Calculated properties

PET-OMat-S (machine-learned potential) gives a neutral Al-on-Ga antisite in InGa2AlAs4 (C2/m) (32-atom cell, from the pure elements) a ΔE_f of -0.4 eV.

DFT-LDA gives a neutral Al vacancy (site 1 of 2) in Al2Ga2BAs5 (Cm) (30-atom cell, μ_i = μ_i(pure element)) (remark: doubtful: it includes the strain energy of another functional's geometry) a ΔE_f of 3.6 eV.

DFT-LDA gives a neutral Cs vacancy in CsSnFBr2 (P-1) (30-atom cell, from the pure elements) (remark: doubtful: it includes the strain energy of another functional's geometry) a ΔE_f of 4.6 eV.

SCAN+rVV10 gives a neutral Ru antisite on the Ti site in RuTiK2O6 (Fm-3m) (40-atom cell, μ_i = μ_i(pure element)) (remark: doubtful: it includes the strain energy of another functional's geometry) a ΔE_f of 6.7 eV.

optPBE-vdW gives a neutral At vacancy in a sheet of LaOAt (24-atom cell, μ_i = μ_i(pure element)) (remark: doubtful: it includes the strain energy of another functional's geometry) a ΔE_f of 3.3 eV.

GGA-PBEsol predicts that a neutral Nb antisite on the As site in NbTiCAs (P-3m1) (32-atom cell, μ_i = μ_i(pure element)) has a ΔE_f of 3.9 eV.

HSE gives a neutral Sn vacancy (4-fold site) in Sn3ZnRh4Sr2 (P-4m2) (30-atom cell, μ_i = μ_i(pure element)) (remark: doubtful: it includes the strain energy of another functional's geometry) a ΔE_f of 2.8 eV.

r²SCAN gives the neutral He interstitial in Au5Sr4Ge3 (Cm) (36-atom cell, μ_i = μ_i(pure element)) a ΔE_f of 1.0 eV.

r²SCAN gives a neutral S vacancy (site 2 of 3) in ZrS2 (C2/m) (36-atom supercell, S-rich conditions) a ΔE_f of 3.4 eV.

r²SCAN+SOC predicts that a neutral B interstitial in CuIn (P63/mmc) (24-atom cell, Cu-rich) (remark: doubtful: it includes the strain energy of another functional's geometry) has a ΔE_f of 1.8 eV.

r²SCAN+SOC predicts that a neutral Sc vacancy (14-fold site) in Ir5Sc4Y (P4/mmm) (40-atom cell, μ_i = μ_i(pure element)) (remark: doubtful: it includes the strain energy of another functional's geometry) has a ΔE_f of 4.1 eV.

r²SCAN predicts that a neutral Pd vacancy (site 2 of 5) in Pd12Zr3Mg (P4/mmm) (32-atom cell, μ_i = μ_i(pure element)) has a ΔE_f of 2.2 eV.